Computed values

With r2SCAN+rVV10//rev-vdW-DF2, we obtain for the reaction Ru(PhEt)(chd)(g) + 5 CH3CH2OH(g) → Ru(s) + 5 CH3CHO(g) + 7 C2H4(g) (PhEt: ethylbenzene, chd: 1,3-cyclohexadiene) (remark: this method missed its lab check, putting depositions too far uphill) an E_elec(products) − E_elec(reactants) of 6.79 eV, a Gibbs free energy change at 200 °C for gaseous reactants and products each at 1 bar of 0.86 eV, a Gibbs free energy change at 300 °C for gaseous reactants and products each at 1 bar of -0.20 eV and a Gibbs free energy change at 400 °C for gaseous reactants and products each at 1 bar of -1.25 eV.